{"compound": "BiClTe/indium monoselenide bilayer", "method": "r2SCAN+rVV10 with HSE06 band edges", "CBO (BiClTe − InSe) [eV]": -0.387}